## AgPS2 [No. 148]
r²SCAN shifted to the HSE06 gap results
refractive index at 589 nm (E ⊥ c): 2.96
refractive index along the c axis at 589 nm: 2.53

## As2I4 [P-1]
r²SCAN+rVV10 results
atomic volume: 38.0 Å3/atom

## ordered Zr0.5Ti0.5Ir [No. 123]
DFT-r2SCAN results
magnitude of the Ti quadrupole coupling constant: 5.82 MHz
highest zero-field quadrupole resonance frequency of the Ti nuclei: 1.25 MHz

## CuCdF5 [P-1]
DFT-r2SCAN results
electron density-of-states effective mass: 5.6 m0
electron effective density of states (Nc) at room temperature: 3.3e+20 cm⁻³
separation between the lowest conduction band and the next one of the same spin: 0.06 eV
effective mass (holes): 2.1 m0
mdh*: 4.7 m0
hole effective density of states (Nv) at room temperature: 2.6e+20 cm⁻³